Simulation summary

With LAK, we obtain for Pt2SeS in P4/mmm a density of states within about 0.4 eV of the Fermi energy of 0.480 states/eV per atom and an energy relative to the composition-weighted average of PtS and PtSe in their Fm-3m forms of 27.24 meV atom⁻¹. Calculations on HfMnIr2 in Pmmm with DFT (r2SCAN) yield a unit-cell parameter a of 3.552 angstrom, a b-axis length of 4.190 angstrom and a lattice constant c of 4.193 angstrom.